DFT results

Crystal  Space group  Functional  Result
tetragonal Mn2TiO6  P42/mnm  HSE  calculated Eg (direct) 1.92 eV
AuTaN2  R-3m  a learned potential, on a structure that the potential relaxed and DFT didn't  volume after relaxation with a machine-learning interatomic potential instead of DFT 13.17 Å³/atom; energy of formation ΔEf from a machine-learned interatomic potential at the geometry optimized with that potential rather than DFT -0.409 eV atom⁻¹; ML-potential decomposition energy (negative if stable, structure relaxed by the potential and not by DFT) 306 meV per atom